Calculated properties

Pt10LiPdAg4 (space group No. 65)
functional: r2SCAN
remark: doubtful
electronic DOS in a window of about ±0.4 eV centered on the Fermi energy: 0.793 states/eV per atom